Simulation summary

crystal  space group  case  theory  remark  result  measured
tetragonal CaIrSn  P4/nmm, tetragonal  +3% biaxial strain in (001), no Poisson relaxation  GGA-PBEsol  -  lowest optical-branch frequency at the BZ center (negative for an imaginary mode) 75.44 1/cm  -
orthorhombic ordered Sn0.125Ge0.125Si0.75  Pmm2, orthorhombic  under +4.5% shear between [010] and [001]  GFN1-xTB (tight binding)  -  lowest optical-branch frequency at the BZ center (negative for an imaginary mode) 49.40 1/cm  -
rhombohedral Sc2Cu3Ga  R-3m, rhombohedral  -  PET-OMat-S (machine-learned potential)  -  lowest optical-branch frequency at the BZ center (negative for an imaginary mode) 101.9 1/cm  -
rhombohedral In3Al4P6As  R3m, rhombohedral  -  PET-OMat-S (machine-learned potential)  -  lowest optical-branch frequency at the BZ center (negative for an imaginary mode) 35.68 1/cm  -
W2IrCo  P4/mmm  -  PET-OMat-S (machine-learned potential)  -  lowest optical-branch frequency at the BZ center (negative for an imaginary mode) 109.8 1/cm  -
cubic Rb2LiYF6  Fm-3m, cubic  -  r²SCAN  -  lowest optical-branch frequency at the BZ center (negative for an imaginary mode) 76.31 1/cm; mean electronic dielectric constant ε∞ 2.165; directionally averaged long-wavelength refractive index 1.472; linear birefringence (e-ray index minus o-ray index) 0.000  -
hexagonal Zr3Cu4Ga2  P-62m, hexagonal  -  HSE06  -  lowest optical-branch frequency at the BZ center (negative for an imaginary mode) 100.7 1/cm  -
rhombohedral IGZO (InGaZnO4)  R3m, rhombohedral  2.5 GPa  GGA-PBEsol  -  lowest optical-branch frequency at the BZ center (negative for an imaginary mode) 86.08 1/cm; direction-averaged lattice contribution to the thermal conductivity at 300 K 22.32 W/(m·K); phonon thermal conductivity perpendicular to the c-axis at 300 K 25.09 W/(m·K); κL,c(300 K) 16.77 W/(m·K); mean phonon thermal conductivity κph at 300 K, excluding phonon-isotope scattering 22.81 W/(m·K)  -
tetragonal Mg3Ti4Al  P4/mmm, tetragonal  -  HSE06  -  lowest optical-branch frequency at the BZ center (negative for an imaginary mode) 119.0 1/cm  -
trigonal NbZr5C6  P-3m1, trigonal  -  GGA-PBEsol  -  lowest optical-branch frequency at the BZ center (negative for an imaginary mode) 96.35 1/cm  -
Mg2HgGe  Fm-3m  -  LDA  -  lowest optical-branch frequency at the BZ center (negative for an imaginary mode) 72.72 1/cm  -
orthorhombic In2Al2N3As  Pmm2, orthorhombic  -  SevenNet-l3i5 (machine-learned potential)  doubtful: it relaxed to a cell whose proportions differ from the given one's by over 8%  lowest optical-branch frequency at the BZ center (negative for an imaginary mode) 70.53 1/cm  -
cubic Rh3Ir  Pm-3m, cubic  -  LDA  -  lowest optical-branch frequency at the BZ center (negative for an imaginary mode) 172.0 1/cm  -
TaCo2Ga  Fm-3m  -3.6% biaxial strain in the (001) plane, other dimensions held  PET-OMat-S (machine-learned potential)  -  lowest optical-branch frequency at the BZ center (negative for an imaginary mode) 188.8 1/cm  -
Ti2MoS5Se  P3m1  -  r2SCAN+rVV10  -  lowest optical-branch frequency at the BZ center (negative for an imaginary mode) 30.40 1/cm  -
LiAgZnSiSe4  I-4  -  HSE06  -  lowest optical-branch frequency at the BZ center (negative for an imaginary mode) 51.50 1/cm  -
B1 aluminum nitride  -  -1.2% isotropic strain within the (001) plane  AM05  -  lowest optical-branch frequency at the BZ center (negative for an imaginary mode) 423.4 1/cm; mean electronic dielectric constant ε∞ 5.109; directionally averaged long-wavelength refractive index 2.260; linear birefringence (e-ray index minus o-ray index) 0.023  unstrained AlN (P63mc): electronic permittivity 4.6, refractive index 2.2
rhombohedral sodium gallate (NaGaO2)  R-3m, rhombohedral  -  GGA-PBEsol  -  lowest optical-branch frequency at the BZ center (negative for an imaginary mode) 169.3 1/cm; mean electronic dielectric constant ε∞ 3.562; directionally averaged long-wavelength refractive index 1.887; linear birefringence (e-ray index minus o-ray index) -0.190  -
orthorhombic ZrTiGe2O8  Immm, orthorhombic  5 GPa  r²SCAN  -  lowest optical-branch frequency at the BZ center (negative for an imaginary mode) 54.82 1/cm  -
tetragonal KLi2BiS4  I-42m, tetragonal  -  HSE06  -  lowest optical-branch frequency at the BZ center (negative for an imaginary mode) 86.57 1/cm  -
monoclinic dicopper tin trisulfide  -  ε_[001] = +1%, uniaxial  MACE-MPA-0+D3(BJ) (machine-learned potential)  -  lowest optical-branch frequency at the BZ center (negative for an imaginary mode) 54.66 1/cm  -
fluorite-type PtAl2  Fm-3m  -3.6% uniaxial strain along [001], other dimensions held  HSE12s  -  lowest optical-branch frequency at the BZ center (negative for an imaginary mode) 253.2 1/cm  -
Nb4VCrC2N4  Cm  +3% biaxial strain in the (100) plane  GGA-PBEsol  -  lowest optical-branch frequency at the BZ center (negative for an imaginary mode) 162.6 1/cm  -
monoclinic Na2ZnSnSTe3  Cm, monoclinic  in the unit cell of Ag2ZnSnSTe3  PET-OMat-S (machine-learned potential)  -  lowest optical-branch frequency at the BZ center (negative for an imaginary mode) 11.21 1/cm  -